We ran r2SCAN meta-GGA on Ru solute atom at an Pt lattice site, coherent TB on (111), in Pt (#225) (remark: not checked against measurements) and found that its segregation energy (on the site nearest the fault plane, negative if bound) is -0.003 eV and its segregation energy (on the lowest site near the fault, negative if bound) is -0.016 eV.